Computed values

H interstitial in amorphous In-Sn-Zn-O (In:Sn:Zn = 3:1:2), local coordination 2 In, mean of 4 sites
functional: HSE06
remark: a learned potential made the glass; probably too shallow; leaves out levels buried in the valence band
position of the filled H Kohn–Sham state relative to the CBM at charge -1: -1.77 eV